DFT results

formula; space group; system; method; remark; result
InGaZnO4; P2/m; Hg on Ga's site, with its cations ordered, net spin 1 μB at charge 0 and 0 μB at charge -1; DD-r²SCAN + one-dimensional multiphonon theory with HSE06 coupling; "from an extrapolated curve; other routes probably dominate; such values missed their lab check badly, and real capture can be far faster"; direct multiphonon-emission cross section for valence-band hole capture at 300 K, q = -1 2.3e-19 cm²
perovskite BaTiO3 with 1 Ba vacancy and 1 O vacancy in 8 formula units; -; lowest arrangement found, stress-free, space group Cm, pseudocubic axes a ≤ b ≤ c; PBEsol on r²SCAN+rVV10 geometries; not checked against measurements; "average Born effective charge of O along the a axis -3.07 e; average Born dynamical charge of O along b -3.07 e; mean Z*_cc(O) -2.66 e"
reactant adduct of the vapor-phase abstraction step NbCl5 + SiCl3 → NbCl4 + SiCl4; -; S = 1/2; PW6B95-D3(BJ)//ωB97X-D3(BJ); not checked against measurements; 298 K enthalpy referenced to the isolated reactants -22.0 kJ mol⁻¹
perovskite SrTiO3 with 1 Ba for Sr in 4 formula units; -; (001) film at 0% biaxial strain, space group Pm; r²SCAN+rVV10; "not checked against measurements; for one orientation of the dopants"; "ΔE_strain relative to the unstrained structure 0.0 meV per formula unit; mean in-plane stress σ_∥ (tension positive) -0.1 GPa"
Si₂O≡Si• defect at the SiO2/Si0.75Ge0.25(001) interface, Si0.75Ge0.25 pseudomorphic to Si; -; 0.7 Å into the Si0.75Ge0.25 from interface 2, total charge 0, reaction: Si• + H2 → Si-H + H; r²SCAN+rVV10; "one path at one site in one model; the released atom ends up bonded, not free; the same calculation in HSE06 missed its lab check"; "ΔE‡ (forward) 0.43 eV; backward barrier 0.47 eV; energy change of the reaction (products minus reactants) -0.04 eV"
amorphous Al2O3 with 7.2 OH per nm²; -; "reaction MoCl5 → MoCl4* + Cl* at a full inhibitor layer of hexanethiol (bound by HexSH + OH* → C6H13S* + H2O; 4.5 per nm²), 1.11 nm² cell, gas at 10 Pa"; transition-state theory on rev-vdW-DF2//r²SCAN+rVV10; "not checked against measurements; a higher saddle may lie on the way; a surface atom is drawn up, over an unknown barrier; an unconfirmed saddle; one patch of a glass that a learned potential made; the slab has a lower form; with estimated vibrations"; log k (base 10, k in s⁻¹) for the surface reaction from the adsorbed state at 400 °C -3.1
β-Si3N4; P63/m; Si on N's site next to interstitial H, charge -1, spin 1/2, on the N site with 3 Si at a mean 1.74 Å, about C1 symmetry, nucleus: Si with 4 N at 1.71 to 1.74 Å, 4.75 Å from the atom with the most spin; r²SCAN on HSE06 geometries; "this charge is never the stable one; the isotropic part lacks core polarization"; "Si-29 contact hyperfine constant -23.1 MHz; axial component b of the ²⁹Si hyperfine tensor (A∥ = a + 2b) -1.31 MHz"
amorphous phase of In-Ga-Zn-O with 3:1:2 cation stoichiometry; -; "O atom (of a hydroxyl; neighbours Ga at 1.91 Å (which has 4 O), Zn at 1.92 Å (4 O); H at 0.988 Å; 0.99 Å from the defect) at interstitial H (charge +1; as a hydroxyl; nearest metals Zn at 2.2 Å, Ga at 2.5 Å, Ga at 2.8 Å, Zn at 2.8 Å and In at 3.0 Å)"; r²SCAN with a full core hole; "such values missed their lab check; a learned potential made the glass"; "defect-induced shift of the same atom's O K-edge onset 0.89 eV; shift in the center of gravity of the O K-edge absorption relative to the same atom without the defect 0.74 eV"
a-SiO2 slab with 4.1 surface OH per nm²; -; "bis(ethylcyclopentadienyl)ruthenium adsorbed on a full inhibitor layer of 2,2,6,6-tetramethyl-3,5-heptanedione (enol) (bound by Hthd + OH* → C11H19O2* + H2O; 1.4 per nm²), less one molecule per cell,, A = 1.45 nm² per cell"; r²SCAN+rVV10; "one patch of a glass that a learned potential made; the slab has a lower form"; "closest H···O contact, H of the molecule to O of the surface 2.39 Å; h(Ru) of the precursor above the uppermost heavy atom of the unperturbed layer -0.6 Å; total Bader charge of the adsorbed molecule 0.01 e"
TaN(001)/amorphous HfO2/TaN(001) with an excess of 4.8 O atoms nm⁻²; -; "Ta atom (bonded to 3 O at 2.04 to 2.09 Å and 5 N at 2.09 to 2.52 Å; 0.5 Å outside the electrode's outer plane) in a stack"; PBEsol ΔSCF on r²SCAN geometries; "atoms' shifts narrowly missed their lab check; one small model of the interface; the stack has a lower, rebuilt form"; "ΔE_B(Ta 4f) relative to TaF5 vapor (solid referred to the Fermi level, vapor to the vacuum level) -10.39 eV; Ta 4f core-level shift relative to the mean binding energy inside the electrode 1.00 eV; initial-state ΔBE(Ta 4f) vs. mean line in the electrode interior 0.81 eV; final-state contribution to the Ta 4f core-level shift relative to the mean line inside the electrode 0.19 eV"
dissociative ionization of gaseous CaS by electron impact to form Ca⁺ + S + 2 e⁻; -; -; CCSD(T)//ωB97X-D3(BJ); not checked against measurements; thermochemical onset at 0 K 9.29 eV
WF6 adsorbed on bare Ti(0001); -; coverage 0.84 per nm², intact; r²SCAN+rVV10; "partly dissociated, with a bond stretched by over 18%; the slab's magnetism is unchecked; the slab's magnetism is probably much exaggerated; at best metastable, as a reacted form is lower in r2SCAN+rVV10"; "slab deformation energy 0.11 eV; adsorbate distortion energy 4.45 eV; adsorbate-surface interaction energy E_int at the adsorbed geometry -7.72 eV; adsorption energy contribution from nonlocal vdW correlation -0.36 eV"